First-principles data

LiRe2Al2 in I4/mmm, tetragonal, (001) face | r2SCAN+rVV10 | surface energy: 1.3 J/m²
V8Pt in P-3m1, trigonal, (11-20) face | PBE | surface energy: 2.5 J/m²
ZrSnTe in P4/nmm, tetragonal, (001) face | r2SCAN | surface energy: 0.4 J/m²
ReIr in Pmma, orthorhombic, (100) face | PBE | surface energy: 2.8 J/m²
Cs2Cu4O3 in C2/m, monoclinic, (001) face, another cut | r2SCAN+rVV10 (remark: may be polar) | surface energy: 0.3 J/m²
DyIrSi3 in I4mm, tetragonal, (103) face | r2SCAN | surface energy: 1.6 J/m²
NaHf3P4 in R-3m, rhombohedral, (01-18) face | r2SCAN | surface energy: 0.8 J/m²
RbPd5 in P6/mmm, (10-10) surface | PBE | surface energy: 0.8 J/m²
Pd2Pt3Ga in C2/m, monoclinic, (001) face | r2SCAN | surface energy: 1.3 J/m²
PoOI2 in P21/m, (10-3) surface | r2SCAN+rVV10 (remark: perhaps lowered by a distortion) | surface energy: 0.2 J/m²
Ba4RhPdAg2 in Pm, monoclinic, (001) face | r2SCAN | surface energy: 0.3 J/m²
BaAl2Ge2 in I4/mmm, tetragonal, (001) face, another cut | PBE | surface energy: 0.8 J/m²